Calculated properties

| Compound | Space group | System | Theory | Remark | Energy of formation [eV/atom] |
|---|---|---|---|---|---|
| Sc-Pd-In compound ScPdIn2 | No. 12 | - | r2SCAN+D3(BJ) | doubtful: it includes the strain energy of another functional's geometry | -0.6 |
| Ir-Pt-Co-Ni compound IrPtCo6Ni2 | No. 6 | - | PBEsol | - | 0.1 |
| Ga2NP | No. 8 | - | r2SCAN | - | -0.3 |
| Ru-Ir-Co compound RuIr2Co2 | No. 164 | - | r2SCAN | doubtful: it includes the strain energy of another functional's geometry | 0.0 |
| hafnium tantalum titanium selenide (HfTa2TiSe8) | No. 8 | - | HSE06+D3(BJ) | doubtful: it includes the strain energy of another functional's geometry | -1.1 |
| Ti4VAl | Amm2 | - | PET-MAD-S 1.6 (machine-learned potential) | - | -0.1 |
| Zr2NiGeSi | C2/m | - | PBEsol | - | -1.0 |
| Pb4CdTeS4 | No. 71 | - | MACE-MPA-0 (machine-learned potential) | - | -0.5 |
| indium selenide (In3Se4) | No. 12 | - | r2SCAN+SOC | doubtful: it includes the strain energy of another functional's geometry | -0.6 |
| lanthanum thallium bismuth selenide (LaTl2BiSe4) | No. 10 | - | r2SCAN | - | -1.1 |
| BeZnCuGaS4 | I-4 | - | PBEsol | - | -0.8 |
| Ga-Al compound Ga5Al7 | No. 12 | - | HSE06 | doubtful: it includes the strain energy of another functional's geometry | 0.1 |
| yttrium manganese aluminum germanide (Y3MnAl3Ge2) | No. 189 | - | PET-OMat-S (machine-learned potential) | not the ground state | -0.7 |
| calcium gallium oxide (CaGa4O7) | No. 15 | - | r2SCAN+D3(BJ) | doubtful: it includes the strain energy of another functional's geometry | -2.3 |
| Nb5Se2 | I4/mmm | sheet, 1 layer | MS-B86bl | doubtful: it includes the strain energy of another functional's geometry | -0.4 |
| magnesium lead tin selenide (MgPbSnSe3) | No. 156 | - | HSE06 | - | -0.8 |